First-principles data

Crystal  Symmetry  System  Theory  Remark  Result
the gas-phase dissociative ionization e⁻ + SeH(OSiMe3) → SeH⁺ + OSiMe3 + 2 e⁻  -  -  r2SCAN-D4//ωB97X-D3(BJ)  not checked against measurements  thermochemical threshold energy at 0 K 12.33 eV
cubic Y₂O₃  Ia-3  (Hf_Y–Oᵢ) defect complex, charge 0, spin 1/2, on the Y site with 6 O at a mean 2.28 Å, about C1 symmetry, nucleus: Y with 7 O at 2.23 to 2.52 Å, 2.52 Å from the atom with the most spin  DD-PBE0 on HSE06 geometries  this charge is never the stable one; the isotropic part lacks core polarization  isotropic ⁸⁹Y hyperfine coupling a -0.64 MHz; axial ⁸⁹Y hyperfine coupling b (A∥ = a + 2b) -1.44 MHz
the reaction CH3* → CH2* + H* on Al/Ru-terminated RuAl(110)  -  -  rev-vdW-DF2  this method missed its lab check  activation barrier from the adsorbed reactant 0.30 eV
C at the Σ13 (431)[-111] symmetric tilt grain boundary in bcc W  -  one solute atom per 1.02 nm²  r2SCAN meta-GGA  this method missed its lab check  segregation energy from an interstitial site in bulk W (negative if bound) (most stable site) -2.33 eV
wurtzite ZnO  P63mc  S on O's site next to S on O's site, charge +1, spin 1/2, about Cs symmetry, nucleus: O with 4 Zn at 1.94 to 1.98 Å, 3.33 Å from the atom with the most spin, mean of 2 alike  DD-PBE0 on HSE06 geometries  this charge is never the stable one  isotropic ¹⁷O hyperfine coupling a -1.14 MHz; axial ¹⁷O hyperfine coupling b (A∥ = a + 2b) -1.35 MHz; quadrupole coupling eQVzz/h of ¹⁷O -0.77 MHz; net spin on the atom (in its Voronoi cell) 0.007 electrons
CuAl2  I4/mcm  free-standing 1.12 nm thick (101) film, 18 atomic layers, both faces Al-terminated and cut 0.34 Å above the next Cu layer, with 4.3 O atoms/nm² adsorbed in an ordered layer on the top face, 300 K, current along [010]  RPBE on rescaled r2SCAN geometries  not checked against measurements; for the clean film: partly reconstructed from the ideal cut  ratio to the clean film's ballistic conductance (along the same crystal direction) 0.847
bare (111)-oriented rhodium surface  -  ordered monolayer of the phosphonic acid C12H11O3P (R-PO(OH)2 → RPO3H* + ½ H2, R = biphenyl-4-yl)  r2SCAN+rVV10 on rev-vdW-DF2 geometries  not checked against measurements; a small difference, which magnifies errors  reaction energy per added molecule (on going from 3.22 to 4.02 per nm², negative if favourable) -3.6 eV; reaction energy per added molecule (on going from 4.02 to 4.60 per nm², negative if favourable) -1.2 eV
InP  -  Re_In defect, net spin 2 μB at charge +2 and 1 μB at charge +1  HISS  such values missed their lab check  emission width at 0 K (electron capture at charge +2) 0.13 eV
reaction RuCp2* → Ru(cyclo[CCHCHCHCH])(Cp)* + H* on Ru(0001) precovered with 3.8 CO per nm²  -  1.59 nm² cell  harmonic transition-state theory on r2SCAN+rVV10//rev-vdW-DF2  the same calculation in rev-vdW-DF2 missed its lab check on clean surfaces' barriers; may be too fast, as any rise to the separated fragments isn't counted  log10 of the forward rate constant in s⁻¹ (200 °C) 10.4; log10 of the forward rate constant in s⁻¹ (300 °C) 10.9; log10 of the forward rate constant in s⁻¹ (400 °C) 11.2
bare (110) facet of InAs  -  band of the rock of CH3 bonded to Si (mixed with the antisymmetric Si-C stretch of CH3 bonded to Si; the 3rd highest in wavenumber of 3 such; 2 modes per cell) at the reacting site after the step SiMe3(NMe2) → SiMe3* + NMe2*, 1.6 nm² cell  r2SCAN+rVV10  the product may have lower forms  harmonic wavenumber of the band's lowest mode 685 cm-1; harmonic wavenumber of the band's highest mode 705 cm-1
dissociation of adsorbed CH₂NH₂ into CHNH₂* and H* on Al-terminated Ni₂Al₃(10-11)  -  -  optB88-vdW//rev-vdW-DF2  not checked against measurements  reaction energy (each species adsorbed separately) 0.32 eV
amorphous In2O3  -  O atom (bonded to 3 In; 3.11 Å from the defect) at an O vacancy (charge +2; the missing O was bonded to 3 In; nearest metals In at 2.1 Å, In at 2.2 Å, In at 2.5 Å, In at 3.4 Å and In at 3.8 Å)  r2SCAN meta-GGA  such values missed their lab check; a learned potential made the glass  quadrupole coupling C_Q of ¹⁷O 5.04 MHz; field-gradient asymmetry η 0.24